First-principles data

Task: estimate the GGA-PBEsol result for MnCu4Hg5 [P4/mmm, No. 123] ((001) in-plane biaxial strain of -1.2%).
Answer: electronic DOS in a window of about ±0.2 eV centered on the Fermi energy 0.385 states/eV per atom, spin polarization near the Fermi level -23.71 %, highest spin moment of any atom 3.670 μ_B and mean in-plane normal stress in the tension-positive convention -0.750 GPa

Q: What does r²SCAN give for Ge4SSe2Te [P2/m, No. 10] (pressure: 3 GPa)?
A: The lattice parameter a is 6.810 Å, the lattice parameter b is 3.949 Å, the c-axis length is 6.835 Å, the ρ_calc is 5.832 g/cm3, the mean nearest-neighbour (NN) spacing is 2.756 Å and the minimum first-shell coordination distance d_min of S is 2.741 Å.

Q: What does HSE give for CaGa2Se2Te2 [Cccm, No. 66] ((001) in-plane biaxial strain of +2.4%)?
A: The lattice parameter a is 6.714 Å, the lattice parameter b is 11.20 Å, the c-axis length is 11.13 Å, the ρ_calc is 4.705 g/cm3, the mean nearest-neighbour (NN) spacing is 2.622 Å and the minimum first-shell coordination distance d_min of Se is 2.443 Å.

Task: estimate the r²SCAN result for Na2H4InO4I [P4/nmm, No. 129].
Answer: mean atomic volume 14.3 Å³/atom

Task: estimate the GAM result for Sc5Al3 [I4/mcm].
Answer: electronic DOS in a window of about ±0.4 eV centered on the Fermi energy 1.070 states/eV per atom

Task: estimate the PET-OMat-S (machine-learned potential) result for Hf5W4 [P-3m1, No. 164].
Answer: mean atomic volume 19.2 Å³/atom

Q: What does r²SCAN give for MgCu7S5Se3 [P3m1] (+1.5% biaxial strain in the (0001) plane)?
A: The mean atomic volume is 19.2 Å³/atom.

Q: What does SG4 give for Cs2KRhF6 [Fm-3m, No. 225]?
A: The theoretical smallest direct gap is 2.103 eV.

Q: What does MACE-MPA-0 (machine-learned potential) give for Cu5PS4Cl2 [Amm2, No. 38] (remark: without LO-TO splitting)?
A: The maximum zone-center phonon frequency (no LO-TO splitting) is 446 cm^-1.

Task: estimate the r²SCAN+rVV10 result for beta-PbO [Pbcm] (at 1 GPa).
Answer: average electron effective mass 0.31 m₀

Task: estimate the r²SCAN result for AlGaP2Te4Se4 [P1, No. 1] (+0.5% axial strain in the [100] direction) (remark: doubtful).
Answer: hole effective mass (harmonic mean over directions) 0.552 m₀

Q: What does EV93 give for La2Rh2PdSn3 [Amm2, No. 38]?
A: The electronic DOS in a window of about ±0.2 eV centered on the Fermi energy is 0.637 states/eV per atom.

Task: estimate the TASK result for Nb3SnC [Cmcm, No. 63].
Answer: electronic DOS in a window of about ±0.2 eV centered on the Fermi energy 0.545 states/eV per atom

Task: estimate the r²SCAN+rVV10 result for TaNb2Se6H3 [Cc] (remark: doubtful: it includes the strain energy of another functional's geometry).
Answer: formation energy -0.87 eV per atom

Q: What does HSEsol give for HfMn2Zn3 [P4/mmm, No. 123] (remark: not the ground state)?
A: The minimum optical phonon frequency ω_min at the Γ point (imaginary modes negative) is 93.40 cm^-1.

Task: estimate the WC result for Fe6AlGe [P-6m2] (spins alternating (0001) planes).
Answer: electronic DOS in a window of about ±0.2 eV centered on the Fermi energy 1.317 states/eV per atom and highest spin moment of any atom 1.498 μ_B

Q: What does GGA-PBEsol give for Zr2WTi2C5 [R-3m]?
A: The formation energy is -0.72 eV per atom.

Q: What does LDA give for HfTiV2Si4 [Pmmm, No. 47] (remark: doubtful: it includes the strain energy of another functional's geometry)?
A: The formation energy is -0.42 eV per atom.

Task: estimate the GGA-PBEsol result for RuFe2ZnC [P4/mmm, No. 123] (+1.2% axial strain in the [001] direction).
Answer: mean ε_trans -0.239 %

Q: What does vdW-DF2 give for KPrS2 [R-3m, No. 166] (under biaxial strain of +1.6% in the (0001) plane, other dimensions fixed)?
A: The magnetization M is 0.50 μB per atom.

Task: estimate the SOGGA11 result for Mo2Ni3Au3 [Pmmn, No. 59] (in the Mo2Pd3Au3 lattice).
Answer: magnetization M 0.14 μB per atom

Q: What does r²SCAN give for Ni3Co2 [Cmmm, No. 65]?
A: The electronic DOS in a window of about ±0.2 eV centered on the Fermi energy is 0.735 states/eV per atom, the spin polarization near the Fermi level is -62.32 % and the highest spin moment of any atom is 2.006 μ_B.

Task: estimate the PBEsol+DMFT result for Pt4Co4Ga [I4/mmm].
Answer: largest lasting magnetic moment of any d shell in the paramagnetic regime 1.276 μ_B, largest instantaneous d-electron local moment 1.782 μ_B and quasiparticle mass renormalization 3.222

Q: What does HSE give for Mg4ZnSeTe4 [Cm, No. 8] ((001) in-plane biaxial strain of +0.75%)?
A: The theoretical bandgap energy is 2.85 eV.